{"formula": "BaMo3Te3", "sg": "P63/m", "xc": "r²SCAN", "mass density [g/cm3]": 7.22, "decomposition energy (negative if stable) [meV atom⁻¹]": 70, "cohesive energy of the solid [eV/atom]": 4.40}
{"formula": "Sr2Ga2F10·H2O", "sg": "Cmce", "xc": "DD-r2SCANH with spin-orbit coupling", "computed E_gap [eV]": 11.61}